crystal & symmetry & system & theory & remark & ΔE_sub [eV] \\
\hline
ordered Si0.5Ge0.5 & I-4m2 & In_Si defect (next to 2 Ge and 2 Si), 1 in 15 & BLYP & doubtful: it includes the strain energy of another functional's geometry & 0.9 \\
Pt3S2Se4 & P-3m1 & Al_Pt defect (next to 6 Se), 1 in 12 & PBE+D3(BJ) & - & -1.1 \\
TaRu & R-3m & Nb_Ta defect, 1 in 16 & DFT-PBE & doubtful: it includes the strain energy of another functional's geometry & 0.2 \\
Li2MgBi & P4/mmm & In_Bi defect, 1 in 8 & RPBE & doubtful: it includes the strain energy of another functional's geometry & 0.8 \\